Simulation summary

- Co1 Ir1 [R3m]: SevenNet-l3i5 (machine-learned potential) (remark: not the ground state) c44 107.7 GPa, Voigt-Reuss-Hill Poisson ratio ν_VRH 0.309